## SiH<sub>2</sub>I<sub>2</sub> on Si-terminated NiSi<sub>2</sub>(111) with 7.8 Cl atoms per nm² preadsorbed, slab area 1.15 × 10⁻¹⁴ cm² per cell
rev-vdW-DF2 results
r(I–Si) within the adsorbate: 2.45 angstrom
r(Si–H) within the adsorbate: 1.49 angstrom